orthorhombic Y2TiO5 [Pnma, No. 62]; r2SCAN; magnetic moment: 0.00 μB per atom
BaNiZn2 [Cmcm, No. 63], (041) slab, spin-paired calculation; r2SCAN; work function: 2.96 eV
Sr4Mn3O10 [Cmce, No. 64]; r2SCAN+U; maximum on-site magnetic moment: 2.53 Bohr magnetons; μ0M: 0.00 T; magnetic energy difference ΔE = E_other − EFM (lowest-energy other order): -23 meV per magnetic atom
Ba3Mn2RuO9 [C2/m], double counting: following, bands: pbesol, kelvin: 600; PBEsol+DMFT at 600 K, paramagnetic; Eg (DMFT, paramagnetic): 0.0 eV; largest long-lived local moment of the paramagnet along a single axis from dynamical mean-field theory: 3.04 Bohr magnetons; maximum DMFT instantaneous local moment √⟨m_z²⟩: 3.24 Bohr magnetons
Ruddlesden-Popper Ba2SnO4 [I4/mmm, No. 139]; derived from AFQMC on cohesion (with the RPA's size correction); correlation component E_coh^corr of the cohesive energy: 2.11 eV atom⁻¹
LiSrAsO4 [Pna21, No. 33]; r2SCAN; calculated lowest direct bandgap: 4.90 eV
CuCrS2 [R3m, No. 160]; r2SCAN; modulus of elasticity in shear: 47 GPa; E: 123 GPa
Ca2AuN [Cmcm, No. 63], (010) slab; r2SCAN; surface formation energy: 0.64 J/m2